First-principles data

MgP3SbSn2Zn (space group P1) by r²SCAN0+SOC → volume 25.5 Å^3/atom
Ca4PbTe5 (space group I4/mmm) by PBEsol (remark: doubtful) → average electronic part of the relative permittivity 10.03, polarization-averaged long-wavelength refractive index 3.168
CaO2Sr (space group R-3m) by r2SCAN → volume 15.5 Å^3/atom
CdPb3Se2Te2 (space group R3m) by B3LYP → calculated Eg 1.33 eV
Al3InPSb3 (space group R3m) by B3PW91 → calculated minimum direct band gap 1.338 eV
TiGeO4 (space group I-4m2), -2.4% biaxial strain in the (110) plane by SG4 → strain energy Es 10.69 meV atom⁻¹, direction-averaged in-plane stress σip (positive for tension) -6.295 GPa
BIr (space group P63/mmc) by rev-vdW-DF2 → formation enthalpy -0.16 eV atom⁻¹
S2Se2SnTi (space group Pm) by r²SCAN+D3(BJ) → lowest ω_opt(Γ) (< 0 if imaginary) 53.17 cm^-1
BaCu4O6Pb (space group C2/m) by HSE06 → G_Hill 42.29 GPa, Hill-averaged Young's modulus 111.1 GPa, ω_max(Γ) of the simulation cell 596.9 cm^-1, Voigt-Reuss-Hill Poisson ratio ν_VRH 0.314, polycrystalline longitudinal elastic wave velocity vl 4.822 km s⁻¹, aggregate shear-wave velocity VS 2.513 km s⁻¹
Ba4TeO3 (space group Pm-3m) by r2SCAN → formation enthalpy -2.08 eV atom⁻¹
TiIr (space group Cmmm), +1.5% biaxial strain in the (001) plane by MS2 → calculated Eg 0.00 eV [measured: unstrained TiIr (phase not stated): band gap = 0 eV (a metal, no gap)]
MnSiO3 (space group R-3), -0.8% biaxial strain in the (0001) plane by MACE-MPA-0 (machine-learned potential) (remark: without LO-TO splitting) → maximum zone-center phonon frequency (no LO-TO splitting) 743 cm^-1
CdHf3N4 (space group Pm-3m) by r2SCAN → Voigt-Reuss-Hill Poisson ratio ν_VRH 0.250, polycrystalline longitudinal elastic wave velocity vl 6.152 km s⁻¹, aggregate shear-wave velocity VS 3.553 km s⁻¹, Debye temperature from elastic wave velocities 514.6 K
Cd2HgSSe2 (space group Cmc21) by r2SCAN (remark: without LO-TO splitting) → maximum zone-center phonon frequency (no LO-TO splitting) 269 cm^-1
AgCRuSc2 (space group P4/mmm) by HSE06 → density of states within about 0.2 eV of the Fermi energy 0.429 states/eV per atom
Sn4GeTe5 (space group R-3m) by r2SCAN → elastic modulus C44 50.11 GPa, Voigt-Reuss-Hill Poisson ratio ν_VRH 0.208, polycrystalline longitudinal elastic wave velocity vl 3.760 km s⁻¹, aggregate shear-wave velocity VS 2.283 km s⁻¹, Debye temperature from elastic wave velocities 238.7 K [measured: Sn0.8Ge0.2Te (alloy, NaCl type, Fm-3m): Debye temperature = 130 K (powder, effective value for Sn atoms, cubic phase, p-type, Mössbauer recoilless fraction)]
Mo2Ti (space group Cmmm) by r2SCAN (remark: without LO-TO splitting) → maximum zone-center phonon frequency (no LO-TO splitting) 278 cm^-1
Cs3RbCu2P2 (space group Pm), -3.6% biaxial strain in the (100) plane by PBEsol (remark: doubtful) → average electronic part of the relative permittivity 7.384, polarization-averaged long-wavelength refractive index 2.717
In4O8Si (space group C2/m) by DD-RSH-CAM → calculated minimum direct band gap 4.347 eV
RbCa2Cl5 (space group Immm), +2.4% shear strain between [010] and [100] by PET-OMAD-S (machine-learned potential) (remark: without LO-TO splitting) → maximum zone-center phonon frequency (no LO-TO splitting) 252 cm^-1
Al3GaN3P (space group Amm2), at 3 GPa by HSE06 → calculated minimum direct band gap 0.387 eV
ClN3Sn (space group P21/m) by r2SCAN (remark: without LO-TO splitting) → maximum zone-center phonon frequency (no LO-TO splitting) 2135 cm^-1
HfMo2Zr (space group P4/mmm), on the lattice of HfTaMo2 by r2SCAN → nearest-neighbor distance averaged over all atoms 2.825 Å, avg. NN distance at the Zr site (8 neighbors) 2.823 Å
scheelite SrWO4 (space group I41/a), -1.6% uniaxial strain along [110] by r2SCAN → calculated Eg 4.95 eV